Simulation summary

HSE06 gives an N dangling bond (backed by two Si) with added H near the interface of Si3N4 on the polar faces of Al0.25Ga0.75N (2.8 Å into the amorphous Si3N4 from interface 1, the metal face, (0001), of Al0.25Ga0.75N against Si3N4) (remark: one site in one model; a lower structure may be missing; not checked against measurements) a H dissociation energy to an interstitial site 5.7 Å into a-Si3N4, midgap E_F of Al0.25Ga0.75N (positive if bound) of 1.92 eV.